First-principles data

NiSi (MnP-type), (111) twin boundary, B on Si site, one Si atom replaced by solute per 1.14 nm² of GB, 1.1 Å from the boundary plane by r²SCAN (remark: not checked against measurements) => energy of the segregated solute minus that of the solute on a substitutional site in bulk NiSi -0.51 eV